At the r²SCAN level, monoclinic AgLa2C2 in C2/c shows a C 2p electron count per atom (filled states) of 3.0 and a barycentre of the filled part of the C 2p band referenced to the Fermi energy of -4.15 eV.

According to HSE, rhombohedral TbTlTe2 in R-3m (remark: 4f levels left out) has a computed bandgap of 0.94 eV.